Computed values

With DFT-HSE06, we obtain for the (100) surface of LaCrSe3 (space group Pnma) (ending in Se over La, from the bulk band edges) an ionization potential of 5.3 eV.